First-principles data

Crystal	Space group	System	Functional	Remark	Formation energy [eV per atom]	lab value
HfSiO₄	No. 150	-	MACE-MPA-0 (machine-learned potential)	-	-3.14	HfSiO4 (hafnon (zircon structure), I41/amd): formation enthalpy -2050.6 kJ/mol (298 K, drop solution calorimetry)
Ba2AlTaO6	Fm-3m	-	RPBE	-	-2.78	-
tantalum titanium carbide (Ta₂TiC₃)	No. 164	-	revPBE	doubtful: it includes the strain energy of another functional's geometry	-0.76	-
ordered GaP₀.₅Sb₀.₅	No. 115	P4̄m2 atomic arrangement with 50% mixed pairs	WC	doubtful: it includes the strain energy of another functional's geometry	-0.20	-
SbBa₃	No. 225	-	SCAN	-	-0.31	-
LaCrZnAl₃ intermetallic	No. 51	-	GGA-PBE	-	-0.20	-
ZnTiTeO6	Cm	-	LDA	-	-2.03	-
ordered Sn₀.₅Si₀.₅S₂	No. 3	-	PBE+D3	-	-0.47	-
T1-phase NbNaO₃	No. 63	-	GGA-PBE	doubtful: it includes the strain energy of another functional's geometry	-2.51	NbNaO3 (Pbcm): formation enthalpy -1315.9 kJ/mol (298 K)
α-Ti₃C₂Si	-	-	GGA-PBE	-	-0.88	-
Al₃InB₄N₈	No. 25	-	MACE-MPA-0 (machine-learned potential)	doubtful: it includes the strain energy of another functional's geometry	-0.43	-
BaVSe3	P63/mmc	spins ferromagnetic	LDA	-	-1.24	-
TiSiN₂O	No. 9	-	r²SCAN	doubtful: it includes the strain energy of another functional's geometry	-1.92	-
ordered Sn₁.₅Ge₀.₅C	No. 119	-	GGA-PBEsol	doubtful: it includes the strain energy of another functional's geometry	0.71	-
NbRe₅ intermetallic	No. 65	-	GGA-PBEsol	doubtful: it includes the strain energy of another functional's geometry	0.13	-
rocksalt LiBr	-	-	SevenNet-0+D3(BJ) (machine-learned potential)	-	-1.77	formation enthalpy -83.9 kcal/mol, or -1.82 eV/atom (NaCl type, 298 K)
Co₂PtNi₉ intermetallic	No. 123	-	MACE-MPA-0 (machine-learned potential)	-	-0.02	-
Cs2CdPbH6	Fm-3m	-	GGA-PBEsol	-	-0.01	-
Fe₂Rh₃In intermetallic	No. 164	-	r²SCAN	doubtful: it includes the strain energy of another functional's geometry	-0.29	-
MgInAlO4	Imma	-	BLYP	-	-2.48	-
magnesium lanthanum tantalum oxide (Mg₂LaTaO₆)	No. 12	-	GGA-PBEsol	-	-2.92	-
aluminum niobium oxide (AlNbO₄)	No. 113	-	BLYP	doubtful: it includes the strain energy of another functional's geometry	-2.87	-
Ga5AlAs6	C222	-	GGA-PBE	-	-0.37	-
zirconium iodide (ZrI₅)	No. 63	-	LDA	doubtful: it includes the strain energy of another functional's geometry	-1.04	-